DFT results

| Formula | Space group | Method | Result |
|---|---|---|---|
| lutetium niobium boride LuNbB₄ | P6/mmm, no. 191 | DFT-r2SCAN | net magnetic moment 0.0 μB per atom |
| CNV₃ | Cmcm, no. 63 | DFT-r2SCAN | density 6.28 g/cm³; energy above competing phases 43 meV/atom; cohesive energy 6.16 eV/atom; states at Fermi level 0.63 per eV per atom |
| Cs₃NiO₆ | C2/c, no. 15 | r2SCAN+U | density 4.04 g/cm³ |
| RbGaMo2O8 | P-3 | DFT-r2SCAN | volume 17 Å³ per atom |
| lithium chromium vanadium oxide Li₂CrVO₄ | Imma, no. 74 | r2SCAN+U | net magnetic moment 0.1 μB per atom |
| strontium erbium oxide Sr₃Er₂O₆ | R3̄c, no. 167 | DFT-r2SCAN | formation energy -3.3 eV per atom |
| NiO₆Pb₂Po | C2/m, no. 12 | r2SCAN+U | formation energy -1.1 eV per atom |
| potassium gadolinium copper sulfide K₃GdCu₂S₄ | R3̄m, no. 166 | DFT-r2SCAN | formation energy -1.4 eV per atom |
| potassium vanadium fluoride K₂VF₄ | I4/mmm, no. 139 | r2SCAN+U | formation energy -3.0 eV per atom |
| half-Heusler BiHfIr | - | DFT-PBE | net magnetic moment 0.0 μB per atom |
| Ac₂AgPo₄Rb | Cmcm, no. 63 | r2SCAN+rVV10 | net magnetic moment 0.0 μB per atom |
| barium titanium nitride BaTiN₂ | P4/nmm, no. 129 | DFT-HSE06 | computed band gap 1.7 eV |
| sodium tin iridium sulfide NaSn₂IrS₆ | C2/m, no. 12 | DFT-PBE | volume 25 Å³ per atom |
| manganese chromium selenide MnCr₂Se₄ | Fd3̄m, no. 227 | DFT-r2SCAN | largest atomic moment 4.24 μB; magnetisation 0.85 T; lead of parallel spins over the best other order 36.6 meV per magnetic atom |
| beryllium iron oxide Be₆Fe₂O₉ | Cm, no. 8 | r2SCAN+U | largest atomic moment 3.57 μB; magnetisation 0.00 T; lead of parallel spins over the best other order -330.5 meV per magnetic atom |
| potassium molybdenum rhenium oxide K₅Mo₃Re₈O₃₁ | Amm2, no. 38 | DFT-r2SCAN | energy above competing phases 52 meV/atom |